Calculated properties

amorphous InGaZnO_x (In/Ga/Zn molar ratio 1/4/1), Ga atom (bonded to 4 O; 3.91 Å from the defect) at an O vacancy (charge 0; the missing O was bonded to 1 In and 2 Ga; nearest metals Ga at 1.3 Å, In at 1.9 Å, Ga at 2.0 Å, Zn at 3.3 Å and Ga at 3.4 Å); LAK on r2SCAN geometries (remark: such values missed their lab check; a learned potential made the glass); ⁷¹Ga C_Q 13.2 MHz
amorphous InGaZnO4 (cooled at 3 K/ps), Ga atom (bonded to 4 O; 2.98 Å from the defect) at an O vacancy with one H 2.1 Å away (charge -1; as H on metal; the missing O was bonded to 2 In, 1 Ga and 1 Zn; the metals nearest to the vacant site are In at 1.3 Å, In at 2.1 Å, Ga at 2.3 Å, Zn at 2.7 Å and Ga at 3.4 Å); LAK on r2SCAN geometries (remark: such values missed their lab check; a learned potential made the glass; metals trap two of the electrons, and in HSE06 such forms are almost never as stable as charge +1); ⁷¹Ga C_Q -22.1 MHz
Ga2O3 with an amorphous structure, Ga atom (with a share of the trapped electrons; neighbours O at 1.87, 1.88 and 1.91 Å; nearest metal Ga at 2.50 Å; 1.5 Å from the defect) at an O vacancy (charge 0; the missing O was bonded to 3 Ga; nearest metals Ga at 1.5 Å, Ga at 1.6 Å, Ga at 2.1 Å, Ga at 3.2 Å and Ga at 3.4 Å); LAK on r2SCAN geometries (remark: such values missed their lab check; a learned potential made the glass); ⁷¹Ga C_Q -20.4 MHz; asymmetry parameter of the nuclear quadrupole interaction 0.51
amorphous Ga-Zn oxide (Ga:Zn = 5:1), Ga atom (bonded to 4 O; 2.52 Å from the defect) at an O vacancy holding two H (charge 0; as two H on metals; the missing O was bonded to 3 Ga; nearest metals Ga at 1.7 Å, Ga at 1.9 Å, Ga at 2.3 Å, Ga at 3.3 Å and Ga at 3.4 Å); LAK on r2SCAN geometries (remark: such values missed their lab check; a learned potential made the glass); ⁷¹Ga C_Q -12.0 MHz
In-Ga-O in the amorphous phase (In:Ga at. ratio 1:2), Ga atom (bonded to 4 O at 1.81 to 1.91 Å), defect-free, melt-quenched sample 5; LAK on r2SCAN geometries (remark: such values missed their lab check; a learned potential made the glass); ⁷¹Ga C_Q 23.7 MHz
amorphous InGaZnO_x (In/Ga/Zn molar ratio 1/1/2), Ga atom (bonded to 4 O at 1.81 to 1.86 Å), defect-free, melt-quenched sample 7; r2SCAN with semicore states (remark: such values missed their lab check; a learned potential made the glass); ⁷¹Ga C_Q 11.0 MHz
amorphous InGaZnO_x (In/Ga/Zn molar ratio 4/1/1), Ga atom (bonded to 5 O; 2.47 Å from the defect) at an O vacancy holding two H (charge 0; as two H on metals; the missing O was bonded to 3 In and 1 Zn; nearest metals In at 2.2 Å, Zn at 2.2 Å, In at 2.3 Å, In at 2.5 Å and Ga at 3.2 Å); LAK on r2SCAN geometries (remark: such values missed their lab check; a learned potential made the glass); ⁷¹Ga C_Q 20.3 MHz
In-Ga-O in the amorphous phase (In:Ga at. ratio 1:5), Ga atom (bonded to 4 O; 3.04 Å from the defect) at an O vacancy (charge 0; the missing O was bonded to 1 In and 2 Ga; nearest metals Ga at 1.6 Å, Ga at 2.1 Å, In at 2.2 Å, Ga at 3.0 Å and Ga at 3.3 Å); HSE06 on r2SCAN geometries (remark: such values missed their lab check; a learned potential made the glass); ⁷¹Ga C_Q -16.3 MHz
amorphous InGaZnO_x (In/Ga/Zn molar ratio 1/2/1), Ga atom (bonded to 5 O; 3.92 Å from the defect) at an O vacancy holding one H (charge +1; as H on metal; the missing O was bonded to 1 In and 2 Ga; nearest metals Ga at 1.9 Å, In at 2.1 Å, Ga at 2.4 Å, Zn at 2.8 Å and In at 3.6 Å); HSE06 on r2SCAN geometries (remark: such values missed their lab check; a learned potential made the glass); ⁷¹Ga C_Q 20.5 MHz
In-Ga-O in the amorphous phase (In:Ga at. ratio 1:1), Ga atom (bonded to 5 O at 1.87 to 2.11 Å), defect-free, melt-quenched sample 7; r2SCAN with semicore states (remark: such values missed their lab check; a learned potential made the glass); ⁷¹Ga C_Q -30.0 MHz
amorphous In-Ga-Zn oxide (In:Ga:Zn = 3:2:1), Ga atom (bonded to 5 O; 3.24 Å from the defect) at interstitial H (charge +1; as a hydroxyl; nearest metals Ga at 2.4 Å, Ga at 2.6 Å, Ga at 2.6 Å, In at 2.6 Å and In at 2.9 Å); r²SCAN (remark: such values missed their lab check; a learned potential made the glass); ⁷¹Ga C_Q -25.7 MHz; asymmetry parameter of the nuclear quadrupole interaction 0.59
amorphous InGaZnO_x (In/Ga/Zn molar ratio 2/3/1), Ga atom (bonded to 4 O; 3.89 Å from the defect) at interstitial H (charge +1; as a hydroxyl; nearest metals Zn at 2.5 Å, Ga at 2.6 Å, In at 2.6 Å, In at 2.7 Å and In at 2.7 Å); r²SCAN (remark: such values missed their lab check; a learned potential made the glass; the sign means little, as η is near 1); ⁷¹Ga C_Q 17.9 MHz; asymmetry parameter of the nuclear quadrupole interaction 0.91
Ga-Zn-O in the amorphous phase (Ga:Zn at. ratio 1:5), Ga atom (bonded to 4 O; 3.87 Å from the defect) at interstitial H (charge -1; as a hydroxyl; nearest metals Zn at 2.5 Å, Zn at 2.5 Å, Zn at 3.3 Å, Zn at 3.4 Å and Zn at 3.6 Å); LAK on r2SCAN geometries (remark: such values missed their lab check; a learned potential made the glass; it may ionize in a larger cell; metals trap two of the electrons, and in HSE06 such forms are almost never as stable as charge +1); ⁷¹Ga C_Q 10.6 MHz
Ga-Zn-O in the amorphous phase (Ga:Zn at. ratio 1:1), Ga atom (bonded to 4 O; 2.74 Å from the defect) at an O vacancy holding two H (charge +2; as one H on metal and a hydroxyl; the missing O was bonded to 2 Ga and 1 Zn; nearest metals Ga at 1.8 Å, Zn at 2.2 Å, Ga at 2.9 Å, Zn at 3.1 Å and Ga at 3.2 Å); r²SCAN (remark: such values missed their lab check; a learned potential made the glass); ⁷¹Ga C_Q 9.7 MHz; asymmetry parameter of the nuclear quadrupole interaction 0.78
amorphous In-Ga oxide (In:Ga = 2:1), Ga atom (bonded to 5 O; 3.53 Å from the defect) at an O vacancy (charge 0; the missing O was bonded to 2 In and 1 Ga; nearest metals In at 1.7 Å, Ga at 1.9 Å, In at 2.4 Å, In at 3.4 Å and In at 3.4 Å); HSE06 on r2SCAN geometries (remark: such values missed their lab check; a learned potential made the glass; it may ionize in a larger cell); ⁷¹Ga C_Q 14.9 MHz
Ga-Zn-O in the amorphous phase (Ga:Zn at. ratio 2:1), Ga atom (bonded to 4 O at 1.80 to 1.90 Å) (the lower in coupling of 2 such), defect-free, melt-quenched sample 6; LAK on r2SCAN geometries (remark: such values missed their lab check; a learned potential made the glass); ⁷¹Ga C_Q -23.8 MHz
amorphous InGaZnO_x (In/Ga/Zn molar ratio 1/3/2), Ga atom (bonded to 4 O; 2.74 Å from the defect) at an O vacancy (charge +2; the missing O was bonded to 2 Ga; nearest metals Ga at 1.6 Å, Ga at 2.7 Å, Zn at 2.8 Å, Ga at 3.1 Å and In at 3.5 Å); HSE06 on r2SCAN geometries (remark: such values missed their lab check; a learned potential made the glass; includes a lasting rearrangement of the glass); ⁷¹Ga C_Q -8.2 MHz
amorphous InGaZnO_x (In/Ga/Zn molar ratio 5/1/6), Ga atom (bonded to 4 O; 2.71 Å from the defect) at interstitial H (charge +1; as a hydroxyl; nearest metals In at 2.5 Å, In at 2.6 Å, In at 2.7 Å, Ga at 2.7 Å and Zn at 3.0 Å); LAK on r2SCAN geometries (remark: such values missed their lab check; a learned potential made the glass; the sign means little, as η is near 1); ⁷¹Ga C_Q 17.1 MHz
amorphous In-Ga-Zn oxide (In:Ga:Zn = 2:1:3), Ga atom (bonded to 4 O; to 5 O without the defect; 2.39 Å from the defect) at an O vacancy holding one H (charge -1; as H on metal; the missing O was bonded to 2 In, 1 Ga and 1 Zn; nearest metals In at 1.8 Å, In at 2.2 Å, Ga at 2.4 Å, Zn at 2.8 Å and Zn at 3.4 Å); r²SCAN (remark: such values missed their lab check; a learned potential made the glass; it may ionize in a larger cell; metals trap two of the electrons, and in HSE06 such forms are almost never as stable as charge +1; includes a lasting rearrangement of the glass); ⁷¹Ga C_Q 24.4 MHz; asymmetry parameter of the nuclear quadrupole interaction 0.48
amorphous InGaZnO_x (In/Ga/Zn molar ratio 2/1/2), Ga atom (bonded to 4 O; 3.62 Å from the defect) at an O vacancy holding one H (charge -1; as H on metal; the missing O was bonded to 1 In, 1 Ga and 1 Zn; nearest metals Ga at 1.8 Å, Zn at 1.9 Å, Zn at 2.5 Å, In at 2.7 Å and Ga at 3.6 Å); HSE06 on r2SCAN geometries (remark: such values missed their lab check; a learned potential made the glass; it may ionize in a larger cell; metals trap two of the electrons, and in HSE06 such forms are almost never as stable as charge +1); ⁷¹Ga C_Q 18.0 MHz
amorphous In-Ga-Zn oxide (In:Ga:Zn = 3:1:1), Ga atom (with a share of the trapped electrons; neighbours O at 1.88, 1.89 and 2.01 Å; nearest metal In at 2.80 Å; 1.45 Å from the defect) at an O vacancy (charge 0; the missing O was bonded to 2 In, 1 Ga and 1 Zn; nearest metals Ga at 1.4 Å, In at 2.0 Å, In at 2.2 Å, Zn at 2.6 Å and Ga at 3.2 Å); HSE06 on r2SCAN geometries (remark: such values missed their lab check; a learned potential made the glass; it may ionize in a larger cell); ⁷¹Ga C_Q 22.6 MHz; asymmetry parameter of the nuclear quadrupole interaction 0.80
amorphous InGaZnO_x (In/Ga/Zn molar ratio 1/3/6), Ga atom (bonded to 4 O at 1.83 to 1.87 Å) (the higher in coupling of 2 such), defect-free, melt-quenched sample 7; r2SCAN with semicore states (remark: such values missed their lab check; a learned potential made the glass); ⁷¹Ga C_Q 11.7 MHz